{"compound": "Cd₂SnZnO₄", "space_group": "P4mm", "method": "PBE+D3", "ΔHf [eV per atom]": -0.97}
{"compound": "rutile VO2", "space_group": "P42/mnm", "method": "WC", "mean density of states in a window of roughly ±0.2 eV centred on EF [states/eV per atom]": 0.509, "DOS spin polarization near EF [%]": 82.58, "maximum atom-resolved spin moment [μ_B]": 0.882}